DFT results

Compound & Case & Functional & Remark & Isotropic ²⁹Si hyperfine parameter A$_{iso}$ [MHz] & A$_{dip}$(²⁹Si) (A∥ = A$_{iso}$ + 2A_dip) [MHz] \\
\hline
Si & substitutional Zn adjacent to substitutional Zn, charge +1, spin 1/2, about C2h symmetry, nucleus: Si with 4 Si at 2.35 to 2.36 Å, 3.79 Å from the atom with the most spin, mean of 4 alike & hybrid DFT (HSE06) & probably depends on the cell's size; sensitive to the k-mesh; the isotropic part lacks core polarization & -3.46 & -2.90 \\